DFT results

tetragonal LuFe<sub>4</sub>Ge<sub>2</sub> (P4<sub>2</sub>/mnm) by r2SCAN+SOC → orbital moments (spins along c, Lu) -0.021 μB, orbital moments (spins along c, Fe) 0.065 μB, orbital moments (spins along a, Lu) -0.027 μB, orbital moments (spins along a, Fe) 0.070 μB
orthorhombic MoCo<sub>2</sub>Rh (Cmcm) by r2SCAN+SOC → orbital moments (spins along a, Rh) 0.007 μB, orbital moments (spins along c, Mo) 0.001 μB
tetragonal Rh<sub>2</sub>Pt<sub>3</sub> (I4/mmm) by r2SCAN+SOC → orbital moments (spins along c, Rh) 0.024 μB, orbital moments (spins along a, Rh) 0.030 μB
FePdAgAu (P4mm) by r2SCAN+SOC → orbital moments (spins along c, Fe) 0.053 μB, orbital moments (spins along c, Pd) 0.027 μB, orbital moments (spins along a, Fe) 0.025 μB, orbital moments (spins along a, Pd) 0.035 μB
tetragonal GdTeCl (P4/nmm) by r2SCAN+SOC → orbital moments (spins along a, Gd) 0.024 μB
rhombohedral Mn<sub>2</sub>GaC (R-3m) by r2SCAN+SOC → orbital moments (spins along c, Mn) 0.017 μB, orbital moments (spins along a, Mn) 0.028 μB
rhombohedral NiPt<sub>2</sub>Cu (R-3m) by r2SCAN+SOC → orbital moments (spins along c, Ni) 0.045 μB, orbital moments (spins along c, Pt) 0.021 μB, orbital moments (spins along a, Ni) 0.011 μB, orbital moments (spins along a, Pt) 0.047 μB, orbital moments (spins along a, Cu) -0.007 μB
FeNi6Cu (P-6m2) by r2SCAN+SOC → orbital moments (spins along c, Fe) 0.054 μB, orbital moments (spins along a, Fe) 0.052 μB